DFT results

Crystal & Symmetry & Theory & Remark & Energy of formation [eV per atom] \\
\hline
trigonal barium zinc oxysulfide (BaZnOS) & P3m1, trigonal & PBEsol & - & -1.80 \\
monoclinic Ag$_4$AuSn & C2, monoclinic & PBEsol & - & -0.06 \\
hexagonal RuZn$_2$Ge & P6$_3$/mmc, hexagonal & r²SCAN+rVV10 & doubtful: it includes the strain energy of another functional's geometry & -0.12 \\
monoclinic Sc$_3$Tl$_2$InSe$_6$ & C2/m, monoclinic & r²SCAN+rVV10 & - & -1.43 \\
tetragonal ZnPbBi$_2$ & I$\bar{4}$2d, tetragonal & vdW-DF-cx & doubtful: it includes the strain energy of another functional's geometry & 0.22 \\
orthorhombic InAl$_4$SbAs$_4$ & Imm2, orthorhombic & optB88-vdW & - & -0.46 \\
Ti3CN2 & Immm & HSE06 & doubtful: it includes the strain energy of another functional's geometry & -1.61 \\
monoclinic SrCa$_5$Te$_6$ & C2/m, monoclinic & r2SCAN & - & -1.94 \\
monoclinic Hf$_2$TaVS$_4$Se$_4$ & C2/m, monoclinic & r2SCAN & doubtful: it includes the strain energy of another functional's geometry & -1.33 \\
trigonal B$_3$P$_2$N & P3m1, trigonal & LDA & - & -0.42 \\
Ba3In2O6 & I4/mmm & HSE06 & doubtful: it includes the strain energy of another functional's geometry & -2.20 \\
Ge2BiSbSe5 & Cm & PET-MAD-S 1.6 (machine-learned potential) & - & -0.23 \\
trigonal KScSSe & P3m1, trigonal & HSE06 & - & -1.78 \\
tetragonal Ga$_2$AlBSb$_4$ & I$\bar{4}$2m, tetragonal & r²SCAN-L & - & -0.04 \\
rhombohedral Al$_3$C & R$\bar{3}$m, rhombohedral & AM05 & - & 0.04 \\
rhombohedral LuHCl & R$\bar{3}$m, rhombohedral & PET-MAD-S 1.6 (machine-learned potential) & doubtful: it includes the strain energy of another functional's geometry & -1.49 \\
monoclinic NbOBr$_2$I & C2/m, monoclinic & r²SCAN+D3(BJ) & - & -1.61 \\
orthorhombic Cu$_2$CdSnSe$_2$Te$_2$ & Fmm2, orthorhombic & r2SCAN & - & -0.34 \\
orthorhombic BaMg$_2$O$_3$ & Immm, orthorhombic & r2SCAN & - & -2.86 \\
orthorhombic ScZr$_4$Tl & Cmmm, orthorhombic & PBEsol & - & -0.14 \\
rhombohedral CsKYInCl$_6$ & R3, rhombohedral & r²SCAN+D3(BJ) & doubtful: it includes the strain energy of another functional's geometry & -2.23 \\
monoclinic BaGe$_2$Br$_6$ & C2/m, monoclinic & r²SCAN+rVV10 & - & -1.34 \\
Ga4AlPN3Sb & Cm & PBEsol & - & -0.24 \\
rhombohedral Ba$_2$PtSi & R3m, rhombohedral & r2SCAN & - & -0.76 \\